[r2SCAN] ScPd6Sb2 (C2/m): elastic constant (C44) = 44.1 GPa, elastic constant (C55) = 23.8 GPa, elastic constant (C66) = 37.7 GPa, elastic constant (C15) = 7.9 GPa, elastic constant (C25) = 3.5 GPa, elastic constant (C35) = -16.0 GPa
[r²SCAN+rVV10] ZrBr3 (P63/mcm): bulk over shear modulus = 1.48, longitudinal sound speed = 2.64 km/s, transverse sound speed = 1.58 km/s, mean sound speed = 1.75 km/s, Debye temperature = 166 K, minimum lattice thermal conductivity = 0.33 W/(m K)